Calculated properties

TiZr2Ga2 (P4/mbm); DFT (LDA) (remark: doubtful: it includes the strain energy of another functional's geometry); formation energy -0.54 eV/atom
CsInBr3 (R-3); GAM (remark: doubtful: it includes the strain energy of another functional's geometry); formation energy -1.26 eV/atom
Ca3La6B2CSn3 (C2/m); DFT-PBEsol; formation energy -0.35 eV/atom
Mg2B (C2/m); r²SCAN+rVV10 (remark: doubtful: it includes the strain energy of another functional's geometry); formation energy -0.07 eV/atom
CdSr4O5 (C2/m); DFT-r2SCAN; formation energy -2.65 eV/atom
CaRhCoP2 (I-4m2); DFT-HSE06 (remark: doubtful: it includes the strain energy of another functional's geometry); formation energy -0.94 eV/atom
Pb4Cd3S3Se4 (Cm); DFT-r2SCAN; formation energy -0.65 eV/atom
CrPt12Pd3 (P4/mmm); DFT (LDA) (remark: doubtful: it includes the strain energy of another functional's geometry); formation energy -0.06 eV/atom
Ag3Cu2 (I4/mmm); DFT-HSE06 (remark: doubtful: it includes the strain energy of another functional's geometry); formation energy 0.05 eV/atom
CaGe2P2 (R-3m), nanosheet, 1 layer; DFT-HSE06 (remark: doubtful: it includes the strain energy of another functional's geometry); formation energy -0.38 eV/atom
ordered In0.4Al0.6Sb (I-4m2); AM05 (remark: doubtful: it includes the strain energy of another functional's geometry); formation energy -0.10 eV/atom
Hf2CoGe2 (P4/mbm); r²SCAN+rVV10; formation energy -0.58 eV/atom
Sr2Zn6In (P-3m1); DFT-HSE06; formation energy -0.21 eV/atom
Ba2TeH2 (I4/mmm); DFT (LDA) (remark: doubtful: it includes the strain energy of another functional's geometry); formation energy -1.09 eV/atom
PdCu5Zn6 (Cmmm); DFT-r2SCAN; formation energy -0.18 eV/atom
NaGeF2Br (P21/m); DFT-PBEsol (remark: doubtful: it relaxed to a cell whose proportions differ from the given one's by over 8%); formation energy -1.93 eV/atom